Calculated properties

Q: What does r2SCAN give for the 193Ir Mössbauer spectrum of BaIr<sub>2</sub>GaGe [I4mm]?
A: The isomer shift (IS) at the Ir site relative to Ir metal is -0.52 mm/s.

Task: estimate the r2SCAN result for TaNbFe2 [Fm-3m].
Answer: interband part of Im ε(ω) at a photon energy of 0.5 eV 29, interband part of Im ε(ω) at a photon energy of 0.75 eV 25, interband part of Im ε(ω) at a photon energy of 1 eV 33, interband part of Im ε(ω) at a photon energy of 1.25 eV 36, interband part of Im ε(ω) at a photon energy of 1.5 eV 29 and interband part of Im ε(ω) at a photon energy of 2 eV 22